When InZnPtTi (space group #216) is calculated with HSE06 hybrid DFT, the elastic constant C44 is 61.19 GPa and the νH is 0.406.
When Zr3CdN4 (space group #139) is calculated with MACE-MPA-0 (machine-learned potential), the elastic constant C44 is 96.43 GPa, the νH is 0.292, the longitudinal sound velocity vl (polycrystalline) is 6.903 km s⁻¹, the polycrystalline transverse sound velocity is 3.740 km s⁻¹ and the elastic-constant Debye temperature TD is 536.1 K.
When KBiSeTe (space group R3m) is calculated with PET-MAD-S 1.6 (machine-learned potential), the elastic constant C44 is 19.26 GPa, the νH is 0.262, the longitudinal sound velocity vl (polycrystalline) is 3.017 km s⁻¹, the polycrystalline transverse sound velocity is 1.714 km s⁻¹ and the elastic-constant Debye temperature TD is 175.3 K.
We ran SevenNet-l3i5 (machine-learned potential) on NaIBr2 (space group #166) and found that its elastic constant C44 is 0.96 GPa and its νH is 0.405.
When Zn2AgPd (space group #225) is calculated with GGA-PBEsol, the elastic constant C44 is 76.34 GPa, the direction-averaged ωp is 8.803 eV, the directionally averaged resistivity–mean free path product is 7.569 10⁻¹⁶ Ω m² and the νH is 0.401.
We ran MACE-MPA-0 (machine-learned potential) on PbSc2RuO6 (space group R3) and found that its elastic constant C44 is 45.08 GPa, its νH is 0.350, its longitudinal sound velocity vl (polycrystalline) is 5.327 km s⁻¹, its polycrystalline transverse sound velocity is 2.558 km s⁻¹ and its elastic-constant Debye temperature TD is 364.7 K.
When YRhTe (space group F-43m) is calculated with GGA-PBEsol, the elastic constant C44 is 48.30 GPa, the νH is 0.301, the longitudinal sound velocity vl (polycrystalline) is 4.756 km s⁻¹, the polycrystalline transverse sound velocity is 2.537 km s⁻¹ and the elastic-constant Debye temperature TD is 299.5 K.
We ran PET-MAD-S 1.6 (machine-learned potential) on SnZnCuNaSe4 (space group #82) and found that its elastic constant C44 is 18.59 GPa, its νH is 0.371, its longitudinal sound velocity vl (polycrystalline) is 3.675 km s⁻¹, its polycrystalline transverse sound velocity is 1.665 km s⁻¹ and its elastic-constant Debye temperature TD is 189.5 K.
When ZnPtLa (space group #187) is calculated with PET-OMat-S (machine-learned potential), the elastic constant C44 is 17.42 GPa, the νH is 0.434, the longitudinal sound velocity vl (polycrystalline) is 3.185 km s⁻¹, the polycrystalline transverse sound velocity is 1.090 km s⁻¹ and the elastic-constant Debye temperature TD is 130.4 K.
When KHI2 (space group #140) is calculated with SevenNet-0 (machine-learned potential), the elastic constant C44 is 1.77 GPa, the νH is 0.301, the longitudinal sound velocity vl (polycrystalline) is 2.033 km s⁻¹, the polycrystalline transverse sound velocity is 1.085 km s⁻¹ and the elastic-constant Debye temperature TD is 106.6 K.
When Cu2AuPd5 (space group #139) is calculated with MACE-MPA-0 (machine-learned potential), the elastic constant C44 is 75.15 GPa, the νH is 0.348, the longitudinal sound velocity vl (polycrystalline) is 4.197 km s⁻¹, the polycrystalline transverse sound velocity is 2.024 km s⁻¹ and the elastic-constant Debye temperature TD is 274.7 K.
When MgLaAgSi2 (space group I-4m2) is calculated with MACE-MPA-0 (machine-learned potential), the elastic constant C44 is 52.94 GPa, the νH is 0.236, the longitudinal sound velocity vl (polycrystalline) is 5.204 km s⁻¹, the polycrystalline transverse sound velocity is 3.060 km s⁻¹ and the elastic-constant Debye temperature TD is 369.1 K.
We ran PET-MAD-S 1.6 (machine-learned potential) on KFrI2 (space group #166) and found that its elastic constant C44 is 8.36 GPa, its νH is 0.290, its longitudinal sound velocity vl (polycrystalline) is 1.974 km s⁻¹, its polycrystalline transverse sound velocity is 1.074 km s⁻¹ and its elastic-constant Debye temperature TD is 94.59 K.
When Al5TiRh4 (space group #123) is calculated with PET-OMat-S (machine-learned potential), the elastic constant C44 is 106.3 GPa, the νH is 0.266, the longitudinal sound velocity vl (polycrystalline) is 6.316 km s⁻¹, the polycrystalline transverse sound velocity is 3.567 km s⁻¹ and the elastic-constant Debye temperature TD is 488.8 K.
When Be4HgSSe4 (space group #160) is calculated with PET-OMAD-S (machine-learned potential), the elastic constant C44 is 32.93 GPa, the νH is 0.275, the longitudinal sound velocity vl (polycrystalline) is 4.691 km s⁻¹, the polycrystalline transverse sound velocity is 2.613 km s⁻¹ and the elastic-constant Debye temperature TD is 329.1 K.
We ran MACE-MPA-0 (machine-learned potential) on ordered InTe0.5Se0.5 (space group #99) and found that its elastic constant C44 is 10.13 GPa, its νH is 0.325, its longitudinal sound velocity vl (polycrystalline) is 2.650 km s⁻¹, its polycrystalline transverse sound velocity is 1.349 km s⁻¹ and its elastic-constant Debye temperature TD is 146.4 K.
We ran Stillinger-Weber (force field) on Cd4ZnSe5 (space group I-4m2) and found that its elastic constant C44 is 33.29 GPa, its νH is 0.270, its longitudinal sound velocity vl (polycrystalline) is 4.118 km s⁻¹, its polycrystalline transverse sound velocity is 2.312 km s⁻¹ and its elastic-constant Debye temperature TD is 256.6 K.
We ran MACE-MPA-0 (machine-learned potential) on Pt3Sr2Ge (space group #166) and found that its elastic constant C44 is 22.11 GPa, its νH is 0.331, its longitudinal sound velocity vl (polycrystalline) is 3.537 km s⁻¹, its polycrystalline transverse sound velocity is 1.777 km s⁻¹ and its elastic-constant Debye temperature TD is 217.1 K.
We ran PET-OMAD-S+D3(BJ) (machine-learned potential) on ScGeSe3 (space group R-3) and found that its elastic constant C44 is 20.14 GPa, its maximum phonon frequency at Γ (simulation cell) is 325.1 cm^-1 and its νH is 0.200.
When GaB2P3 (space group #156) is calculated with PET-MAD-S 1.6 (machine-learned potential), the elastic constant C44 is 90.44 GPa, the νH is 0.194, the HV (empirical estimate) is 14.67 GPa, the longitudinal sound velocity vl (polycrystalline) is 8.457 km s⁻¹, the polycrystalline transverse sound velocity is 5.210 km s⁻¹ and the elastic-constant Debye temperature TD is 705.9 K.
When ZnIn2SnN4 (space group I-4) is calculated with GGA-PBEsol, the elastic constant C44 is 88.07 GPa, the νH is 0.318, the longitudinal sound velocity vl (polycrystalline) is 5.699 km s⁻¹, the polycrystalline transverse sound velocity is 2.945 km s⁻¹ and the elastic-constant Debye temperature TD is 403.3 K.
We ran GGA-PBEsol on AuSrBaAs (space group #216) and found that its elastic constant C44 is 20.67 GPa, its νH is 0.264, its longitudinal sound velocity vl (polycrystalline) is 3.275 km s⁻¹, its polycrystalline transverse sound velocity is 1.855 km s⁻¹ and its elastic-constant Debye temperature TD is 201.3 K.
We ran HSE06 hybrid DFT on Ga2Mg (space group #166) and found that its elastic constant C44 is 24.90 GPa.
We ran MACE-MPA-0 (machine-learned potential) on SnMg2SiP4 (space group #82) and found that its elastic constant C44 is 38.98 GPa, its νH is 0.335, its longitudinal sound velocity vl (polycrystalline) is 6.357 km s⁻¹, its polycrystalline transverse sound velocity is 3.165 km s⁻¹ and its elastic-constant Debye temperature TD is 370.9 K.
When PdSrSi (space group #194) is calculated with PET-MAD-S 1.6 (machine-learned potential), the elastic constant C44 is 28.19 GPa, the νH is 0.335, the longitudinal sound velocity vl (polycrystalline) is 4.700 km s⁻¹, the polycrystalline transverse sound velocity is 2.339 km s⁻¹ and the elastic-constant Debye temperature TD is 272.4 K.
We ran SevenNet-l3i5 (machine-learned potential) on CsNaCd2Sb2 (space group P-3m1) and found that its elastic constant C44 is 7.97 GPa, its νH is 0.281, its longitudinal sound velocity vl (polycrystalline) is 2.441 km s⁻¹, its polycrystalline transverse sound velocity is 1.348 km s⁻¹ and its elastic-constant Debye temperature TD is 138.2 K.
When ZnCu2CdBa (space group #119) is calculated with SevenNet-l3i5 (machine-learned potential), the elastic constant C44 is 22.15 GPa, the νH is 0.366, the longitudinal sound velocity vl (polycrystalline) is 3.089 km s⁻¹, the polycrystalline transverse sound velocity is 1.421 km s⁻¹ and the elastic-constant Debye temperature TD is 169.2 K.
When KBC (space group P63/mmc) is calculated with GGA-PBEsol, the elastic constant C44 is 49.86 GPa, the median of the optical transition energies is 2.036 eV, the νH is 0.182, the longitudinal sound velocity vl (polycrystalline) is 9.284 km s⁻¹, the polycrystalline transverse sound velocity is 5.787 km s⁻¹ and the elastic-constant Debye temperature TD is 844.3 K.
When Ga2InGe (space group #166) is calculated with GGA-PBEsol, the elastic constant C44 is -1.38 GPa, the direction-averaged ωp is 10.33 eV, the unscreened plasma energy in the basal plane is 10.57 eV, the ωp ∥ c is 9.832 eV, the directionally averaged resistivity–mean free path product is 6.541 10⁻¹⁶ Ω m² and the bulk resistivity × MFP, basal plane is 6.287 10⁻¹⁶ Ω m².
We ran GGA-PBEsol on ZnBeGeTe4 (space group #82) and found that its elastic constant C44 is 31.98 GPa, its νH is 0.247, its longitudinal sound velocity vl (polycrystalline) is 3.540 km s⁻¹, its polycrystalline transverse sound velocity is 2.053 km s⁻¹ and its elastic-constant Debye temperature TD is 224.5 K.
We ran PET-MAD-S 1.6 (machine-learned potential) on AlCu3S4 (space group #121) and found that its elastic constant C44 is 35.00 GPa, its νH is 0.365, its longitudinal sound velocity vl (polycrystalline) is 5.456 km s⁻¹, its polycrystalline transverse sound velocity is 2.514 km s⁻¹ and its elastic-constant Debye temperature TD is 322.6 K.
We ran PET-OMat-S (machine-learned potential) on Sc2CoAg (space group P4/mmm) (remark: doubtful: it relaxed to a cell whose proportions differ from the given one's by over 8%) and found that its elastic constant C44 is 43.50 GPa, its νH is 0.305, its longitudinal sound velocity vl (polycrystalline) is 4.716 km s⁻¹, its polycrystalline transverse sound velocity is 2.498 km s⁻¹ and its elastic-constant Debye temperature TD is 317.9 K.